First-principles data

With ωB97M-V/SMD//B3LYP-D4, we obtain for the cleavage of the Si–Si bond in the Si cluster model Si(OH)2F-SiH3 by aqueous OH⁻ (3 additional explicit H₂O, etchant at 1 mol L⁻¹, associative reaction path) (remark: this method missed its lab check) a product-complex free energy at 25 °C, referenced to the free reactants of -136.5 kJ/mol. With r2SCAN-D4/SMD//B3LYP-D4, we obtain for the aqueous cleavage of the Si-Si bond of Si(OSiH3)(SiH3)(OH)-SiH3 (a cluster model of silicon with oxygen) by HF2⁻ (3 further explicit waters, etchant at 1 mol/L, associative path) (remark: this method missed its lab check) a product-complex free energy at 25 °C, referenced to the free reactants of -110.9 kJ/mol. Calculations on the aqueous cleavage of the Si-Si bond of SiH2(OH)-Si(OH)3 (a cluster model of silicon) by OH⁻ (3 further explicit waters, etchant at 1 mol/L, associative path) with LC-ωPBE-D3(BJ)/SMD//B3LYP-D4 (remark: this method missed its lab check) yield a product-complex free energy at 25 °C, referenced to the free reactants of -128.7 kJ/mol. With LC-ωPBE-D3(BJ)/SMD//B3LYP-D4, we obtain for the rupture of the Si–N bond of Si(NHSiH3)2(OH)-NHSiH3 (a model cluster for silicon nitride) by a water molecule with the aid of ethane-1,2-diamine in aqueous solution (3 additional explicit H₂O, etchant at 1 mol L⁻¹, associative reaction path) (remark: this method missed its lab check) a product-complex free energy at 25 °C, referenced to the free reactants of -5.9 kJ/mol. Calculations on Al–O bond cleavage by HCl in the aluminum silicate cluster model Al(OH)2(H2O)-OSi(OH)3 in aqueous solution (1 M pre-complexed etchant, +3 explicit H2O, new metal-ligand bond forms first) with ωB97M-V/SMD//B3LYP-D4 (remark: this method missed its lab check; includes the metal's uptake of water; the metal may hold too few waters; forms with a further bridge, which can be much lower, were left out) yield a product-complex free energy at 25 °C, referenced to the free reactants of -8.8 kJ/mol. With PBE0-D3(BJ)/SMD//B3LYP-D4, we obtain for the aqueous cleavage of the Si-Ge bond of Si(GeH3)(OH)2-GeH3 (a cluster model of SiGe) by HF2⁻ (no further explicit waters, etchant at 1 mol/L, associative path) (remark: this method missed its lab check; with so few waters the separated reactants lie too high, so the etchant seems too reactive) a product-complex free energy at 25 °C, referenced to the free reactants of -74.6 kJ/mol. Calculations on the cleavage of the Si–Si bond in the Si cluster model SiH(OH)2-SiH3 by aqueous HF2⁻ (3 additional explicit H₂O, etchant at 1 mol L⁻¹, associative reaction path) with r2SCAN-D4/SMD//B3LYP-D4 (remark: this method missed its lab check) yield a product-complex free energy at 25 °C, referenced to the free reactants of -115.1 kJ/mol. Calculations on H3O⁺-assisted cleavage of the Si–O bond by HF in water for the Si(OH)F2-OSi(OH)3 cluster model of SiO2 (extra explicit H2O: 3, etchant: 1 mol/L, preassociated, mechanism: associative) with ωB97M-V/C-PCM//B3LYP-D4 (remark: this method missed its lab check) yield a product-complex free energy at 25 °C, referenced to the free reactants of 36.8 kJ/mol. Calculations on Ge-Si bond oxidation in an aqueous medium with H2O2 as the oxidizing agent (SiGe represented by a Ge(SiH3)F2-SiH3 cluster) (stepwise oxidative pathway, 1 M etchant, 3 added explicit waters) with LC-ωPBE-D3(BJ)/SMD//B3LYP-D4 (remark: this method missed its lab check; a structure keeps a stray imaginary mode) yield a product-complex free energy at 25 °C, referenced to the free reactants of -426.9 kJ/mol. Calculations on the aqueous cleavage of the Hf-O bond of Hf(OH)3-OSi(OH)3 (a cluster model of a silicate of Hf) by HF with H3O⁺ (3 further explicit waters, etchant at 1 mol/L, its parts already together, a path on which the metal first binds the new group) with LC-ωPBE-D3(BJ)/SMD//B3LYP-D4 (remark: this method missed its lab check; includes the metal's uptake of water; the metal may hold too few waters; forms with a further bridge, which can be much lower, were left out) yield a product-complex free energy at 25 °C, referenced to the free reactants of -93.9 kJ/mol. With PBE0-D3(BJ)/SMD//B3LYP-D4, we obtain for the Si–Si bond-breaking reaction of NH4⁺/F⁻ with SiH(SiH3)2-SiH3, a cluster model for silicon, in water (extra explicit H2O: 3, etchant: 1 mol/L, preassociated, mechanism: associative) (remark: this method missed its lab check) a product-complex free energy at 25 °C, referenced to the free reactants of 11.2 kJ/mol. Calculations on the aqueous cleavage of the Ge-N bond of Ge(OH)3-NHGeH3 (a cluster model of germanium oxynitride) by HF2⁻ (3 additional explicit H₂O, etchant at 1 mol L⁻¹, associative reaction path) with LC-ωPBE-D3(BJ)/SMD//B3LYP-D4 (remark: this method missed its lab check) yield a product-complex free energy at 25 °C, referenced to the free reactants of -20.9 kJ/mol. Calculations on the aqueous cleavage of the Si-O bond of Si(OSi(OH)3)(OH)2-OSi(OH)3 (a cluster model of SiO2) by HF (3 additional explicit H₂O, etchant at 1 mol L⁻¹, associative reaction path) with ωB97M-V/SMD//B3LYP-D4 (remark: this method missed its lab check) yield a product-complex free energy at 25 °C, referenced to the free reactants of 0.9 kJ/mol. With ωB97M-V/C-PCM//B3LYP-D4, we obtain for the splitting of the silicon model compound SiH2(OH)-SiH(SiH3)2 at the Si-Si bond by HF in water (3 additional explicit H₂O, etchant at 1 mol L⁻¹, associative reaction path) (remark: this method missed its lab check) a product-complex free energy at 25 °C, referenced to the free reactants of -89.8 kJ/mol. With ωB97M-V/C-PCM//B3LYP-D4, we obtain for silicon nitride Si-N scission by OH⁻ with N(CH3)4⁺ (aqueous, cluster model Si(OH)3-NH2) (extra explicit H2O: 3, etchant: 1 mol/L, preassociated, mechanism: associative) (remark: this method missed its lab check) a product-complex free energy at 25 °C, referenced to the free reactants of -64.6 kJ/mol. Calculations on the rupture of the Si–N bond of Si(NH2)3-NH2 (a model cluster for silicon nitride) by a water molecule with the aid of ethane-1,2-diamine in aqueous solution (3 additional explicit H₂O, etchant at 1 mol L⁻¹, associative reaction path) with ωB97M-V/SMD//B3LYP-D4 (remark: this method missed its lab check) yield a product-complex free energy at 25 °C, referenced to the free reactants of -32.0 kJ/mol.